First-principles data

r2SCAN+rVV10 predicts that an anatase TiO2 supercell of 16 formula units with 1 W substituting for Ti and 2 N for O (lowest-energy ordering sampled, stress-free Pm structure) (remark: not checked against measurements) has a W effective coordination number of 5.1, a maximum W displacement from the ideal position of 0.26 Å, a maximum O displacement from the ideal position of 0.09 Å and a maximum N displacement from the ideal position of 0.14 Å.